[GGA-PBEsol] HfSbTe(100) surface (#71), thickness t = 9.6 Å: calculated energy gap = 0.0 eV
[DFT-LDA] Fe₂NiGa(100) surface (#139), thickness t = 6.9 Å: calculated energy gap = 0.0 eV
[N12-SX] Hf4Se5Te3 (Pm), sheet, 2 layers: calculated energy gap = 0.4 eV
[r²SCAN+rVV10] Y₂OsNiSi₄ (#6): calculated energy gap = 0.0 eV
[r²SCAN+rVV10] Sc₃Ir₂Co(010) surface (#65), thickness t = 6.7 Å: calculated energy gap = 0.0 eV
[HSE] Ti₂PtSiGe (#26): calculated energy gap = 0.0 eV
[GGA-PBEsol] Mg₄Ag₃ (#139): calculated energy gap = 0.0 eV
[r²SCAN] Sc8C2O (C2/m), (110) surface, 5.6 Å film: calculated energy gap = 0.0 eV
[HISS+SOC] TiIrZnGa(110) surface (#216), thickness t = 12.9 Å: calculated energy gap = 0.0 eV
[HSE] Ga₄AlPSb₄(100) surface (#44), thickness t = 8.5 Å: calculated energy gap = 1.0 eV
[HSE] Sc3Au2Cu (P4/mmm): calculated energy gap = 0.0 eV
[HSE] PtNi₂Cu₃(010) surface (#8), thickness t = 3.9 Å: calculated energy gap = 0.0 eV
[BEEF-vdW] Cu₇Au (#187): calculated energy gap = 0.0 eV
[DSH] Al₃Ga₃P₅As (#1): calculated energy gap = 2.4 eV
[HSE] Pd₂PtSn₂(100) surface (#36), thickness t = 4.3 Å: calculated energy gap = 0.0 eV
[HISS] FeCo₂Ni(110) surface (#99), thickness t = 3.5 Å: calculated energy gap = 0.0 eV
[GW (G0W0 from PBEsol)] AsSeCl (P21/m), sheet, 2 layers: calculated energy gap = 2.0 eV
[HSE] Sr2Ag6In (P-3m1): calculated energy gap = 0.0 eV
[r²SCAN] Ge2S3Se, sheet: calculated energy gap = 0.4 eV
[HSE] Ba₂SeH₂(10-11) surface (#164), thickness t = 6.9 Å: calculated energy gap = 2.8 eV
[HSE12s+SOC] RbLiHgF6 (P312), (11-20) surface, 10.8 Å film: calculated energy gap = 0.8 eV
[HISS] Y₅ScN₆(010) surface (#12), thickness t = 15.3 Å: calculated energy gap = 1.5 eV
[HSE] Zn₃S₂Se(110) surface (#36), thickness t = 11.3 Å: calculated energy gap = 3.4 eV
[DFT-LDA] La₂AsSe (#123): calculated energy gap = 0.0 eV